Formula & Symmetry & System & Method & Remark & Result \\
\hline
reaction RhO(EtCp)* → Rh(EtCp)* + O* on Rh(100) & - & - & harmonic transition-state theory on r2SCAN+rVV10//rev-vdW-DF2 & the same calculation in rev-vdW-DF2 missed its lab check on barriers; a bond is so stretched that an adsorbate may be little more than its pieces & decadic logarithm of the forward rate coefficient in s⁻¹ at 200 °C 9.1; decadic logarithm of the forward rate coefficient in s⁻¹ at 300 °C 9.7; decadic logarithm of the forward rate coefficient in s⁻¹ at 400 °C 10.1 \\
Ni/Hf(0001) (single adatom, B step, triangular microfacet) & - & - & transition-state theory on PBEsol & the same calculation in r2SCAN+rVV10 missed its lab check on barriers & adatom jump rate per path on the terrace at 25 °C 4.5e+08 s⁻¹; adatom jump rate per path on the terrace at 100 °C 2.6e+09 s⁻¹; adatom jump rate per path on the terrace at 250 °C 1.9e+10 s⁻¹; adatom jump rate per path on the terrace at 400 °C 5.9e+10 s⁻¹ \\
germanium & - & complex formed by a substitutional S impurity and a substitutional In impurity, at the measured lattice, charge 0, spin 1/2, about C3v symmetry, nucleus: Ge with 4 Ge at 2.45 to 2.46 Å, 2.45 Å from the atom with the most spin, mean of 6 alike & HSE & the cell is far too small for this state; sensitive to the k-mesh & local spin population from Voronoi analysis 0.016 electrons; N$_s$↑ − N$_s$↓ in the atom's PAW sphere 0.002 electrons; N$_p$↑ − N$_p$↓ in the atom's PAW sphere 0.002 electrons; d contribution to the site's PAW-sphere spin magnetisation 0.002 electrons \\
amorphous mixed oxide of indium, gallium and zinc in the atomic proportions 2:3:1 & - & O atom (bonded to 1 In and 2 Ga; 3.42 Å from the defect) at an O vacancy (charge +2; the missing O was bonded to 1 In and 2 Ga; nearest metals In at 2.0 Å, Ga at 2.3 Å, Ga at 2.5 Å, Ga at 3.5 Å and Ga at 3.7 Å) & r²SCAN & not checked against measurements; a learned potential made the glass; includes a lasting rearrangement of the glass; without the cell's charged background, about 0.2 eV higher per unit of positive charge; with the core hole its sign may differ & initial-state O 1s binding energy relative to the average for oxygen in the defect-free film 0.57 eV; O 1s binding energy shift in the initial-state approximation, relative to the same atom without the defect 0.20 eV \\
β-silicon nitride & - & complex formed by an interstitial H atom and a Ti-on-Si substitution, net spin 1 μB at charge 0 and 0 μB at charge -1, in a metastable form at charge -1 & HISS & a lower electronic state was found; such values missed their lab check & emission linewidth at 0 K for hole capture by the -1 charge state 0.59 eV \\
cubic platinum & No. 225 & [11$\bar{2}$]-oriented open step edge on the (111) face, unreconstructed, one layer high, from the vicinal (354) surface with terraces 11.1 Å wide, for the Pt atom with 11 neighbours within 3.32 Å & GGA-PBEsol & - & atomic shift from the bulk-truncated position perpendicular to the vicinal plane (positive toward the vacuum) 0.12 Å; average bond length change relative to bulk 0.8 %; ε$_d$ − E$_F$ (occupied states only) -3.06 eV \\
SiI$_2$CH$_3$ adsorbed on the Si/Ti-terminated Ti$_5$Si$_3$(0001) surface & - & - & r2SCAN+rVV10//rev-vdW-DF2 & the same calculation in rev-vdW-DF2 missed its lab check; run without spin, with rev-vdW-DF2's change with spin added; the program warned about an electronic state & E$_{form}$ using CH$_4$, SiH$_4$, HI and H$_2$ gases as references -4.31 eV \\
bare amorphous InGaZnO$_4$ & - & one impact of a neutral 5 eV H atom, incident along the normal, aimed at a point 0.1 Å from the highest In atom, on a line that passes 1.69 Å from O at the top and 0.10 Å from In 1.2 Å below the top, slab at 0 K, depths below the host's highest atom, negative above it & r2SCAN molecular dynamics & one trajectory, not a mean; a learned potential made the glass & projectile depth at 12.4 fs -0.84 Å; projectile depth at 14.5 fs -1.46 Å; projectile depth at 16.6 fs -2.08 Å \\
a Si dangling bond (backed by three Si) near the interface of HfO2 on Si(001) & - & 0.7 Å into the Si from interface 2, the lower (001) face of Si against HfO2, total charge 0, reaction: Si-H + HF → Si-F + H2 & r2SCAN+rVV10 + transition-state theory with a kT/h prefactor & one path at one site in one model; not checked against measurements & log10 of the zero-point-energy-corrected forward reaction frequency in Hz (s⁻¹) at 125 °C -5.6; log10 of the zero-point-energy-corrected forward reaction frequency in Hz (s⁻¹) at 400 °C 2.2; log10 k_−1 (k_−1 in s⁻¹, reverse step, ZPE-corrected) at 125 °C -16.8; log10 k_−1 (k_−1 in s⁻¹, reverse step, ZPE-corrected) at 400 °C -4.4 \\
boron nitride & - & recoil event initiated on the nitrogen sublattice, hexagonal BN structure, bonded to 3 B, 192-atom cell at 0 K, at r2SCAN+rVV10's lattice, kicked along [0.16 -1 0.84 0.47], 60° from pointing at a bonded neighbour, on a line that passes 1.0 Å from the N atom 4.2 Å ahead, one trajectory after a recoil of 24.8 eV & r2SCAN molecular dynamics & - & ΔE$_{pot}$ at 2.43 fs (relative to the pristine crystal) 2.72 eV; ΔE$_{pot}$ at 3.66 fs (relative to the pristine crystal) 4.79 eV; ΔE$_{pot}$ at 5.6 fs (relative to the pristine crystal) 7.58 eV; ΔE$_{pot}$ at 7.7 fs (relative to the pristine crystal) 10.18 eV; ΔE$_{pot}$ at 11.66 fs (relative to the pristine crystal) 13.50 eV; ΔE$_{pot}$ at 17.53 fs (relative to the pristine crystal) 16.75 eV \\
SiC & F-43m & B on Si's site at the perfect screw dislocation, Burgers vector 1/2⟨110⟩, line along ⟨110⟩, core structure: glide set, reconstructed with a double period, one defect per 12.3 Å of line & HSE06 on r2SCAN geometries & the same calculation in r2SCAN missed its lab check in Si & E$_b$ to the dislocation (E$_b$ > 0 attractive), E$_F$ − E$_{VBM}$ = 0.49 eV 2.89 eV; E$_b$ to the dislocation (E$_b$ > 0 attractive), E$_F$ − E$_{VBM}$ = 2.23 eV 0.38 eV \\
fluorinated monoclinic HfO$_2$($\bar{1}$11) surface (18.3 F/nm²) & - & Al atom (bonded to 2 C and Cl, and to F of the surface) of intact adsorbed AlMe2Cl, coverage 0.76 per nm² & PBEsol ΔSCF on r2SCAN+rVV10 geometries & not checked against measurements; the surface is metastable, as it has a lower form; a bond of the surface opens & Al 2p3/2 binding energy shift relative to Al bonded to 2 C and Cl in gas-phase AlMe2Cl -0.81 eV \\
tetragonal molybdenum disilicide & No. 139 & - & RPBE & not checked against measurements; may not be converged with the cell's size & Schottky disorder energy per formula unit, well-separated vacancies 6.34 eV; antisite pair formation energy (non-interacting defects) 8.47 eV; Mo Frenkel pair formation energy for well-separated defects 11.48 eV; Si Frenkel pair formation energy for well-separated defects 6.99 eV \\
clean (010) face of orthorhombic NiSi (Pnma, shortest axis b) & - & Sn atom (in C6H18N3Sn; bonded to 3 N, and to Ni of the surface) of reacted Sn(NMe2)4 (split into C6H18N3Sn (on Ni and Si) and C2H6N (on Si)), coverage 0.44 per nm² & PBEsol ΔSCF on r2SCAN+rVV10 geometries & not checked against measurements; the thin slab distorts; the surface is metastable, as it has a lower form; other products may be lower & core-level Sn 3d5/2 binding-energy shift (relative to Sn bonded to 4 N in gaseous Sn(NMe2)4, after adding the adsorbate-free surface's work function) -0.66 eV \\
amorphous In-Ga oxide (In:Ga = 2:1) & - & Ga atom (bonded to 4 O; 3.98 Å from the defect) at an O vacancy (charge +2; the missing O was bonded to 4 In; nearest metals In at 2.3 Å, In at 2.3 Å, In at 2.5 Å, In at 2.7 Å and Ga at 3.8 Å) & LAK on r2SCAN geometries & such values missed their lab check; a learned potential made the glass & ⁷¹Ga C_Q -15.5 MHz \\
amorphous mixed oxide of indium, gallium and zinc in the atomic proportions 5:1:6 & - & In atom (bonded to 5 O; to 4 O without the defect; 2.59 Å from the defect) at interstitial H (charge +1; as a hydroxyl; nearest metals Zn at 2.4 Å, Zn at 2.4 Å, In at 2.6 Å, Ga at 2.7 Å and In at 2.9 Å) & HSE06 on r2SCAN geometries & such values missed their lab check, which had only other elements; a learned potential made the glass & ¹¹⁵In C_Q 304 MHz \\
non-crystalline In-Zn oxide of metal composition In:Zn = 1:5 & - & O atom (bonded to 4 Zn; 3.19 Å from the defect) at an O vacancy with one H 2.2 Å away (charge -1; as H on metal; the missing O was bonded to 4 Zn; the metals nearest to the vacant site are Zn at 1.6 Å, Zn at 1.6 Å, Zn at 1.9 Å, Zn at 2.3 Å and Zn at 3.4 Å) & r²SCAN & not checked against measurements; a learned potential made the glass; it may ionize in a larger cell; metals trap two of the electrons, and in HSE06 such forms are almost never as stable as charge +1; without the cell's charged background, about 0.2 eV higher per unit of positive charge; with the core hole its sign may differ & initial-state O 1s binding energy relative to the average for oxygen in the defect-free film 0.38 eV; O 1s binding energy shift in the initial-state approximation, relative to the same atom without the defect 0.19 eV \\
freestanding GeO$_2$ thin film with (001) surfaces and 4 cation layers derived from the orthorhombic α-PbO$_2$-type structure (Pbcn) & - & indexed on a 4.3 × 5.3 × 4.8 Å cell, bare & LDA on r2SCAN+rVV10 geometries & not checked against measurements & surface energy per unit area (mean of both faces) 1.56 J m⁻²; energy relative to bulk rutile (P42/mnm) 650.5 meV per cation \\
A-type lanthanum oxide & - & interstitial Mn atom & HSE & a lower state may be missing; a further charge may be stable; the carriers may be the host's own; a charge may not be stable; this method missed its lab check & most positive stable charge state 5 e \\
wurtzite AlN & P63mc & interstitial O, net spin 1 μB at charge +1 and 0 μB at charge 0 & HISS + one-dimensional multiphonon theory with HSE06 coupling & the same atoms are lower as another defect; such values missed their lab check badly, and real capture can be far faster & hole capture cross section by direct multiphonon emission at 300 K for the defect in charge state 0 1.2e-15 cm² \\
the gas-phase protolysis Sn(CH3)3(OH) + H2O → Sn(CH3)2(OH)2 + CH4 & - & - & PW6B95-D3(BJ)//ωB97X-D3(BJ) & the same calculation in ωB97M-V missed its lab check on activation energies & singlet TS enthalpy relative to isolated reactants (T = 298 K) 124.0 kJ/mol \\
non-crystalline Ga-Zn oxide of metal composition Ga:Zn = 1:1 & - & O atom (bonded to 2 Ga and 2 Zn at 1.88 to 2.47 Å), defect-free, quenched sample 7 & r²SCAN & such values missed their lab check; a learned potential made the glass & electric quadrupole coupling constant C_Q of the O-17 nucleus 3.56 MHz; asymmetry parameter η of the electric field gradient tensor 0.65 \\
H elimination from adsorbed SiH$_3$I to adsorbed SiH$_2$I on Si-terminated ZrSi$_2$(021) (lattice axes c < a < b) & - & - & harmonic transition-state theory on rev-vdW-DF2 & this method missed its lab check on barriers; a pose with a barely broken bond is lower & log10 of the reverse reaction rate per site in s⁻¹ at unit coverages and 300 °C 0.9 \\
monoclinic zirconia & - & complex formed by a Ti-on-Zr substitution and a Sc-on-Zr substitution, charge 0, spin 1/2, about C1 symmetry, nucleus: O with 3 Zr at 2.04 to 2.18 Å, 2.9 Å from the atom with the most spin & HSE & a lower, rearranged state exists & N$_p$↑ − N$_p$↓ in the atom's PAW sphere 0.025 electrons \\